First-principles data

Q: What does AM05 give for ordered AlSb0.25P0.75 in P-43m, #215 (+2% strain applied along the [001] axis) (remark: without LO-TO splitting)?
A: The top zone-centre optical mode is 400 cm⁻¹.